Computed values

| Compound | Space group | Case | Method | DOS near EF (about ±0.4 eV) [states/eV per atom] |
|---|---|---|---|---|
| titanium molybdenum carbide (Ti2Mo2C3) | R-3m, rhombohedral | - | DFT (PBEsol) | 0.334 |
| Nb3CN2 | P-6m2, hexagonal | - | HISS | 0.316 |
| ordered BaGa0.5Al0.5 | R3m, rhombohedral | Ga_{Al}^0, 28-atom cell | DFT (PBEsol) | 0.939 |
| hafnium zirconium tantalum nitride (HfZr2TaN4) | P3m1, trigonal | V_{Ta}^0, 32-atom cell | AM05 | 0.311 |